{"formula": "Ti5Nb2Mo5", "sg": "C2/m", "xc": "r2SCAN", "ħω_p (intraband, unscreened) [eV]": 3.86, "smallest principal value of unscreened ħω_p [eV]": 2.99, "lowest plasmon energy [eV]": 10.54, "negative of the ratio of the real to the imaginary part of the permittivity at 633 nm": 0.16, "solar-weighted absorptance of an optically thick sample [%]": 35, "visible light transmission (VLT) through a 10 nm film [%]": 19}
{"formula": "tetragonal Mg2InGa8", "sg": "P4/mmm, #123", "xc": "r2SCAN", "ħω_p (intraband, unscreened) [eV]": 7.83, "smallest principal value of unscreened ħω_p [eV]": 6.92, "lowest plasmon energy [eV]": 13.25, "negative of the ratio of the real to the imaginary part of the permittivity at 633 nm": 1.4, "solar-weighted absorptance of an optically thick sample [%]": 15, "visible light transmission (VLT) through a 10 nm film [%]": 10}
{"formula": "tetragonal Ba2SrPt2", "sg": "P4/mbm, #127", "xc": "r2SCAN", "ħω_p (intraband, unscreened) [eV]": 1.96, "smallest principal value of unscreened ħω_p [eV]": 1.84, "lowest plasmon energy [eV]": 7.21, "solar-weighted absorptance of an optically thick sample [%]": 57, "visible light transmission (VLT) through a 10 nm film [%]": 39, "spectral width of the hyperbolic regime [eV]": 0.00}
{"formula": "tetragonal Pt2RhSn", "sg": "P4/mmm, #123", "xc": "r2SCAN", "ħω_p (intraband, unscreened) [eV]": 3.34, "smallest principal value of unscreened ħω_p [eV]": 3.20, "negative of the ratio of the real to the imaginary part of the permittivity at 633 nm": 0.09, "solar-weighted absorptance of an optically thick sample [%]": 39, "visible light transmission (VLT) through a 10 nm film [%]": 14, "average interband contribution to Im(ε) in the 800–2500 nm range": 31}
{"formula": "orthorhombic Hf2Ga2Al", "sg": "Fdd2, #43", "xc": "r2SCAN", "ħω_p (intraband, unscreened) [eV]": 3.61, "smallest principal value of unscreened ħω_p [eV]": 2.97, "lowest plasmon energy [eV]": 16.30, "solar-weighted absorptance of an optically thick sample [%]": 46, "visible light transmission (VLT) through a 10 nm film [%]": 24, "spectral width of the hyperbolic regime [eV]": 0.00}
{"formula": "monoclinic V2Rh5Pt5", "sg": "C2/m, #12", "xc": "r2SCAN", "ħω_p (intraband, unscreened) [eV]": 3.66, "smallest principal value of unscreened ħω_p [eV]": 3.12, "negative of the ratio of the real to the imaginary part of the permittivity at 633 nm": 0.53, "solar-weighted absorptance of an optically thick sample [%]": 24, "visible light transmission (VLT) through a 10 nm film [%]": 8, "spectral width of the hyperbolic regime [eV]": 0.00}
{"formula": "tetragonal La2Pt4Zn3Sn", "sg": "P-4m2, #115", "xc": "r2SCAN", "ħω_p (intraband, unscreened) [eV]": 3.60, "smallest principal value of unscreened ħω_p [eV]": 2.47, "lowest plasmon energy [eV]": 12.09, "negative of the ratio of the real to the imaginary part of the permittivity at 633 nm": 0.29, "solar-weighted absorptance of an optically thick sample [%]": 38, "visible light transmission (VLT) through a 10 nm film [%]": 33}
{"formula": "monoclinic Ag2Ga3Al4", "sg": "C2/m, #12", "xc": "r2SCAN", "ħω_p (intraband, unscreened) [eV]": 8.22, "smallest principal value of unscreened ħω_p [eV]": 7.48, "lowest plasmon energy [eV]": 14.18, "negative of the ratio of the real to the imaginary part of the permittivity at 633 nm": 1.4, "solar-weighted absorptance of an optically thick sample [%]": 15, "visible light transmission (VLT) through a 10 nm film [%]": 11}